| formula | symmetry | case | method | result |
|---|---|---|---|---|
| KCa4(BO3)3 | Ama2 | Be on B's site, site 4b at 0.25 0.33 0.82 | r2SCAN with HSE06 band edges | (+1/0) defect level above the top of the valence band 0.91 eV; (+1/0) defect level below the bottom of the conduction band 5.57 eV; (0/-1) defect level above the top of the valence band 0.95 eV; (0/-1) defect level below the bottom of the conduction band 5.54 eV |
| monoclinic Bi2(SeO3)3 | No. 14 | substitutional N on the O site (N_O), Wyckoff site 4e at 0.49, 0.03, 0.3, growth conditions giving the lowest defect formation energy | r2SCAN with HSE06 band edges | formation energy (charge +1, Fermi level at VBM) 3.27 eV; formation energy (charge 0, Fermi level at VBM) 4.00 eV; formation energy (charge -1, Fermi level at VBM) 5.54 eV |
| NaSbAt4 | C2/m | - | r2SCAN+rVV10 | calculated direct band gap 1.15 eV; bandgap calculated with spin–orbit coupling (SOC) 0.25 eV; calculated direct band gap with SOC 0.44 eV |
| Cu2SnO3 | Imm2 | (051) surface, ending in O over SnO and, on the other side, ending in CuO over Cu | r²SCAN | averaged surface energy E_surf 0.44 J/m2; average isotropic surface stress (positive = tensile) 0.7 N/m |